Computed values

* In1 Li2 Mg1(110) surface (space group No. 225), slab thickness = 9.4 Å: HSE12s+SOC calculated band gap 0.00 eV